DFT results

OH-terminated amorphous HfO$_{2}$ (6.7 OH nm⁻²), reaction O-[C4H12NSi]* + MoCl5 → O-MoCl4* + [C4H12NSi]Cl at a full inhibitor layer of bis(dimethylamino)dimethylsilane (bound by SiMe2(NMe2)2 + H* → SiC4H12N* + C2H7N; 1.7 per nm²), less one molecule per cell,, 1.19 nm² cell
functional: optB88-vdW//r²SCAN+rVV10
remark: not checked against measurements; its electronic state is in doubt; one patch of a glass that a learned potential made
barrier height measured from the adsorbed state: 0.83 eV

bare TiN(100), reaction [C2H5O]* + Mo(CO)6 → [C2H5O]Mo(CO)5* + CO at a full inhibitor layer of ethanol (bound by EtOH → C2H5O* + ½ H2; 6.7 per nm²), 1.78 nm² cell
functional: rev-vdW-DF2//r²SCAN+rVV10
remark: not checked against measurements; from a constrained structure, not a true saddle; its electronic state is in doubt
barrier height measured from the adsorbed state: 4.49 eV